When the (01-11) surface plane of MgSr2BaSi2O8 (P-3m1) is calculated with G0W0@r²SCAN, with the vacuum from r²SCAN (remark: about 2.3 eV more on a face of like energy), the G0W0 electron affinity of the most stable surface is -2.02 eV and the ionisation energy of the most stable surface (G₀W₀) is 5.83 eV.
When the (010) surface plane of orthorhombic calcium zirconate is calculated with G0W0@r²SCAN, with the vacuum from r²SCAN (remark: from the mean of two faces 1.3 eV apart; about 1.2 eV more on a face of like energy), the G0W0 electron affinity of the most stable surface is 0.55 eV.
When the (11-20) surface of beta-Si3N4 (P63/m) is calculated with G0W0@r²SCAN, with the vacuum from r²SCAN, the G0W0 electron affinity of the most stable surface is 0.63 eV and the ionisation energy of the most stable surface (G₀W₀) is 7.38 eV. Experimentally, Si3N4 (amorphous) has an electron affinity of 2.1 eV.
We ran G0W0@r²SCAN, with the vacuum from r²SCAN on the (110) surface plane of ZrSi2O6 (C2/c) (remark: about 1.4 eV more on a face of like energy) and found that its G0W0 electron affinity of the most stable surface is 0.93 eV and its ionisation energy of the most stable surface (G₀W₀) is 9.21 eV.
When the (110) surface of BeGeAs2 (I-42d) is calculated with band alignment in G0W0 (on r²SCAN's bands), the G0W0 electron affinity of the most stable surface is 4.35 eV.
We ran G0W0@r²SCAN, with the vacuum from r²SCAN on the (001) surface plane of scheelite-type barium molybdate (I41/a) and found that its G0W0 electron affinity of the most stable surface is 1.88 eV and its ionisation energy of the most stable surface (G₀W₀) is 8.48 eV.
We ran G0W0@r²SCAN, with the vacuum from r²SCAN on the (001) surface of GaAl3O6 (P-1) and found that its G0W0 electron affinity of the most stable surface is 1.75 eV and its ionisation energy of the most stable surface (G₀W₀) is 8.80 eV.
We ran G0W0@r²SCAN, with the vacuum from r²SCAN on the (100) surface plane of pyrochlore scandium pyrogermanate (remark: a learned potential puts a cut that couldn't be used 0.37 J/m² lower) and found that its G0W0 electron affinity of the most stable surface is 2.61 eV and its ionisation energy of the most stable surface (G₀W₀) is 9.05 eV.
When the (100) surface plane of CaSiO3 (calcium metasilicate) (P21/c) is calculated with G0W0@r²SCAN, with the vacuum from r²SCAN, the G0W0 electron affinity of the most stable surface is 0.58 eV and the ionisation energy of the most stable surface (G₀W₀) is 8.67 eV.
We ran G0W0@r²SCAN, with the vacuum from r²SCAN on the (001) surface plane of barium lutetium oxide (BaLu2O4) (Pnma) (remark: about 1.8 eV less on a face of like energy) and found that its G0W0 electron affinity of the most stable surface is 0.88 eV and its ionisation energy of the most stable surface (G₀W₀) is 6.29 eV.
We ran G0W0@r²SCAN, with the vacuum from r²SCAN on the (210) surface plane of barite-type barium selenate and found that its G0W0 electron affinity of the most stable surface is 2.33 eV and its ionisation energy of the most stable surface (G₀W₀) is 9.83 eV.
When the (001) surface of Ba3SrMg2Si4O14 (Cm) is calculated with G0W0@r²SCAN, with the vacuum from r²SCAN, the G0W0 electron affinity of the most stable surface is -2.39 eV and the ionisation energy of the most stable surface (G₀W₀) is 5.17 eV.